First-principles data

One impact of a neutral 25 eV Ar atom on initially clean Si(100)-p(2×2) buckled-dimer surface with Cl at a coverage of 10.2 × 10¹⁴ cm⁻² (incident along the normal, aimed at a point 0.1 Å from the middle of the widest gap between the top atoms, on a line that passes 0.29 Å from Cl 1.1 Å below the top and 0.60 Å from Si 3.0 Å below the top, slab at 0 K, at the moment of the greatest force on the projectile) was studied in RPBE on r2SCAN geometries (remark: not checked against measurements; one trajectory, not a mean), where its potential energy V (zero for the slab at rest with the projectile far away) equals 13.28 eV.
One impact of a neutral 6.8 eV Xe atom on uncovered Pt(111) substrate (incidence angle 45° from the surface normal, impact parameters 1.37 and 0.74 Å to two top-layer Pt atoms, slab at 0 K, at peak force on the projectile) was studied in r2SCAN+rVV10 on r2SCAN geometries (remark: not checked against measurements; one trajectory, not a mean), where its potential energy V (zero for the slab at rest with the projectile far away) equals 2.32 eV.
Within PBEsol on r2SCAN geometries, one impact of a neutral 15 eV He atom on bare W(100) (incident along the normal, on a line that passes 0.53 Å from W at the top and 1.73 Å from W 1.5 Å below the top, slab at 0 K, at the moment of the greatest force on the projectile) (remark: not checked against measurements; one trajectory, not a mean) is found to have a potential energy V (zero for the slab at rest with the projectile far away) of 11.70 eV.